Calculated properties

non-crystalline In–Ga–Zn oxide with [In]:[Ga]:[Zn] = 2:1:3, O atom (bonded to 4 Zn; 2.93 Å from the defect) at interstitial H (charge -1; as H on metal; nearest metals Zn at 1.7 Å, Zn at 1.7 Å, Zn at 2.6 Å, Zn at 2.7 Å and Zn at 3.0 Å)
functional: r2SCAN
remark: not checked against measurements; a learned potential made the glass; usually not the lowest form at this charge; includes a lasting rearrangement of the glass; without the cell's charged background, about 0.2 eV higher per unit of positive charge; with the core hole its sign may differ
initial-state O 1s binding-energy shift (relative to its element's mean in the defect-free film): -0.42 eV
initial-state O 1s binding-energy shift (relative to the same atom without the defect): 0.03 eV

hydroxylated α-cristobalite SiO2(101) (single silanols, 4.9 OH/nm²), O atom (bonded to C and Ga; accepting 2 H bonds from O) of intact adsorbed GaMe2(OiPr), surface coverage 0.61 nm⁻²
functional: PBEsol ΔSCF on r²SCAN+rVV10 geometries
remark: not checked against measurements
core-level O 1s binding-energy shift (relative to O bonded to C and Ga in gaseous GaMe2(OiPr)): 0.36 eV

Rh(CH2CHCH2)(CO)2* → Rh(CO)2* + CH2CHCH2* on CO-precovered Rh(211) (7.5 CO/nm²), periodic surface cell of 1.07 square nanometres
functional: RPBE//rev-vdW-DF2
remark: the layer rearranges into a higher form than its reference, and a lower one may exist; the reactant is unbound in this method, so this means little
activation barrier from the adsorbed reactant: 0.71 eV

HfO2 (Pca21), C on O's site next to Ti on Hf's site, charge -1, spin 1/2, on the O site with 3 Hf at a mean 2.10 Å, about C1 symmetry, nucleus: O with 3 Hf at 2.04 to 2.14 Å, 2.73 Å from the atom with the most spin
functional: r²SCAN on HSE06 geometries
remark: this charge is never the stable one; the electron may be partly the host's own; in a test radical the isotropic part was over 25% off the all-electron value
isotropic ¹⁷O hyperfine coupling a: -19.4 MHz
axial ¹⁷O hyperfine coupling b (A∥ = a + 2b): -6.46 MHz

beta-Ga2O3 (C2/m), Ge-Ti pair (GeGa–TiGa), charge state +1, total spin 1/2, Ga sites with CN = 4 (avg. Ga–O 1.84 Å) and CN = 6 (avg. 2.00 Å), point group ≈ C1
functional: r²SCAN on HSE06 geometries
net spin on all the Ga atoms: 0.03 electrons
net spin on all the Ge atoms: 0.01 electrons
net spin on all the O atoms: 0.08 electrons
net spin on all the Ti atoms: 0.89 electrons

H/Si(110) at a coverage of one H on every top-layer Si atom, etch step (*Si)(*SiH)2SiF + H2O2(g) → (*SiH)2SiF(OH) + *Si(OH) (H2O2 breaking the Si-Si back bond), lateral cell size: 1.25 nm²
functional: HSE06-D3(BJ)//r²SCAN+rVV10
remark: not checked against measurements
reaction energy (from the separated reactants to the product): -4.62 eV

wurtzite BeO, Cr interstitial defect (Cr_i), atoms exchanged with reservoirs of the pure elements
functional: HSE06
remark: a lower state may be missing; a hybrid suits this metal reservoir poorly; not checked against measurements
formation energy with Fermi level at valence band top (charge -4): 44.66 eV

Mo (Im-3m), cleavage fracture on a (100) plane decorated with Ge_Mo substitutional defects, 2.52 Ge atoms/nm² (1 per 4 primitive surface cells), charge-neutral supercell, cleaved between atomic layers 1.58 Å apart
functional: r2SCAN
remark: not checked against measurements; r2SCAN probably overstates the clean faces' magnetism
change in the rigid work of separation per Ge atom (from the pure crystal's): -2.23 eV
peak traction (in rigid separation): 39.1 GPa
relative change in the peak traction (from the pure crystal's): -8.8 %

Fd-3m germanium host with vanadium impurities at 3.12% occupancy of the Ge site (1.4×10²¹ cm⁻³), periodic neutral impurities, r2SCAN lattice of the undoped host, spin-orbit coupling neglected, conduction band minimum taken at the L point
functional: HSE06 on r²SCAN geometries
remark: not checked against measurements
number of free holes per dopant: 1

TiAl3 intermetallic (I4/mmm), (001) surface, D0₂₂, asymmetric 17.1 Å slab, relaxed in (1×1), interplanar gap at the cut 2.14 Å, Al and mixed Ti–Al faces, top-layer Al atom of the Al face
functional: r2SCAN
remark: r2SCAN probably overstates the clean faces' magnetism
atomic magnetic moment: 0.00 μB

V2N (vanadium nitride) (P-31m), O interstitial defect (O_i), lowest-energy site, O referenced to H2O with H2 as by-product
functional: r²SCAN+rVV10 on rescaled r²SCAN geometries
remark: not checked against measurements
solution energy (without zero-point energy): -0.04 eV
solution energy (with zero-point energy from r2SCAN): -0.25 eV

solution-phase reaction SiH3(NH2) + H2O2 → SiH2(OH)(NH2) + H2O (solvent: water), 1 M in pure H2O, no dissociation, no explicit solvent waters
functional: PBE0-D3(BJ)/SMD//B3LYP-D4
remark: checked against only a few measurements
Gibbs energy of reaction at 25 °C: -432.8 kJ/mol

amorphous HfO2/amorphous In3GaZn2O8 heterostructure, O vacancy with added 2 H (charge +2; 0.4 Å into the amorphous In3GaZn2O8 from the interface; nearest its centre are H at 1.3 Å, O at 1.8 Å and Ga at 1.9 Å) in a stack
functional: PBEsol on HSE06 geometries
remark: atoms' shifts narrowly missed their lab check; one small model of the interface
initial-state O 1s binding-energy shift caused by the defect (one atom 3.7 Å from the defect's centre): 0.39 eV
initial-state O 1s binding-energy shift caused by the defect (one atom 3.9 Å from the defect's centre, the lower in value of 2 sorts there): 0.39 eV
initial-state O 1s binding-energy shift caused by the defect (one atom 3.9 Å from the defect's centre, the higher in value of 2 sorts there): 0.45 eV
initial-state Hf 4f binding-energy shift caused by the defect (one atom 3.9 Å from the defect's centre): 0.58 eV
initial-state Zn 2p binding-energy shift caused by the defect (one atom 4.6 Å from the defect's centre): 0.59 eV
initial-state Hf 4f binding-energy shift caused by the defect (one atom 4.7 Å from the defect's centre): 0.36 eV

an As vacancy near the interface of pseudomorphic In0.5Al0.5As on In0.5Ga0.5As(001), 5.1 Å into the In0.5Al0.5As from interface 1, at a site bonded to 2 Al + 2 In
functional: HSE06
remark: one site in one model
net spin moment (charge state +1): 0.00 μB
shortest distance across the vacancy, In-In (charge state +1): 3.08 Å

amorphous In-Ga oxide (In:Ga = 1:1), Ga atom (bonded to 5 O; 2.35 Å from the defect) at interstitial H (charge +1; as a hydroxyl; nearest metals Ga at 2.4 Å, Ga at 2.4 Å, In at 2.8 Å, In at 2.9 Å and Ga at 3.0 Å)
functional: HSE06 on r²SCAN geometries
remark: such values missed their lab check; a learned potential made the glass; includes a lasting rearrangement of the glass
quadrupole coupling C_Q of ⁷¹Ga: 15.0 MHz

clean Ni(111) single-crystal surface, ordered monolayer of the sulfonic acid C6H6O3S (R-SO3H → RSO3* + ½ H2, R = phenyl)
functional: r²SCAN+rVV10 on rev-vdW-DF2 geometries
remark: this kind of calculation missed its lab check
packing density with the lowest energy per molecule (out of 3.21, 3.85 and 4.81): 4.81 molecules/nm²

F penetration into Pd(111), 1.7 fluorine atoms per square nanometre, from its most stable site on the surface to its most stable site 2.15 to 4.3 Å down
functional: r²SCAN+rVV10 + harmonic transition-state theory on rescaled rev-vdW-DF2 geometries and vibrations
remark: not checked against measurements; the saddle leads to a state with a displaced host atom
log10 of the rate constant in s⁻¹ (200 °C): -28.6
log10 of the rate constant in s⁻¹ (300 °C): -21.5
log10 of the rate constant in s⁻¹ (400 °C): -16.6

non-crystalline In–Ga–Zn oxide with [In]:[Ga]:[Zn] = 5:1:6, O atom (bonded to 2 In and 2 Zn; 2.83 Å from the defect) at an O vacancy (charge 0; the missing O was bonded to 4 Zn; nearest metals Zn at 1.5 Å, Zn at 1.6 Å, Zn at 1.7 Å, Zn at 2.9 Å and Zn at 3.2 Å)
functional: HSE06 on r²SCAN geometries
remark: such values missed their lab check; a learned potential made the glass
quadrupole coupling C_Q of ¹⁷O: 2.05 MHz

ferroelectric LiO3Ta, Au incorporated on the Ta sublattice (AuTa), atoms exchanged with reservoirs of the pure elements
functional: HSE06
remark: a hybrid suits this metal reservoir poorly; not checked against measurements
formation energy with Fermi level in mid gap: 12.71 eV
most stable charge with Fermi level in mid gap: -2 e
formation energy with Fermi level at valence band top (charge +4): 9.89 eV
formation energy with Fermi level at valence band top (charge +3): 10.39 eV
formation energy with Fermi level at valence band top (charge +2): 11.04 eV
formation energy with Fermi level at valence band top (charge +1): 11.91 eV

corundum (Al2O3), Mo incorporated on the Al sublattice (MoAl), charge 0, spin 3/2, about C3 symmetry, nucleus: Al with 6 O at 1.84 to 1.97 Å, 2.84 Å from the atom with the most spin, mean of 3 alike
functional: DD-PBE0 on HSE06 geometries
remark: the isotropic part lacks core polarization
isotropic ²⁷Al hyperfine coupling a: 2.69 MHz
axial ²⁷Al hyperfine coupling b (A∥ = a + 2b): 0.71 MHz

thermal ALD of Ti5Si3 on Si/Ti-terminated Ti5Si3(0001) from Ti(N(CH3)2)2Cl2, then SiCl4, then H2, doses: 10 Pa for 2 s then 100 Pa for 10 s then 100 Pa for 10 s, with 5 s purges
functional: a mean-field microkinetic model on r²SCAN+rVV10//rev-vdW-DF2 (worse than guessing on published processes)
remark: this model missed its lab check; growth from the precursor alone may be false; the model has no sink for the precursor's carbon, so any that stays limits growth; some by-products' volatility is assumed; etching, with solid TiC favoured; that may be false, as this functional puts deposition too far uphill; the precursor alone deposits more if its residues can form a compound
net Si growth per cycle (400 °C): -0.099 atoms/nm²
net Ti growth per cycle (400 °C): -0.16 atoms/nm²

a Ge vacancy near the interface of GeO2 on Ge(001), 3.5 Å into the Ge from interface 1, at a site bonded to 4 Ge
functional: HSE06
remark: one site in one model
net spin moment (charge state +1): 1 μB
shortest distance across the vacancy, Ge-Ge (charge state +1): 2.94 Å
largest Hirshfeld spin of one atom, on Ge (charge state +1): 0.46 μB

TiB2 (titanium boride) (P6/mmm), vacancy-assisted Ir migration, on the Ti sublattice, in a pair with one Ti vacancy
functional: r2SCAN
remark: not checked against measurements; activation energies built on it missed their lab check
migration barrier (within the (001) plane): 5.55 eV
upper bound on the migration barrier (in all three dimensions): 9.01 eV
top of the highest hop in which the guest moves (above the lowest guest-vacancy pair): 4.25 eV

wurtzite AlN (P63mc), vanadium (V, which isn't a vacancy) on Al's site, charge +1, spin 1/2, about Cs symmetry, nucleus: V with 4 N at 1.87 to 1.91 Å, part of the defect and with the most spin
functional: PBEsol on HSE06 geometries
remark: transition-metal guests' couplings missed their lab check; not a gapped ground state in this method; sensitive to the k-mesh; the orbital term is left out, and may be large
isotropic ⁵¹V hyperfine coupling a: -78.2 MHz
axial ⁵¹V hyperfine coupling b (A∥ = a + 2b): -39.6 MHz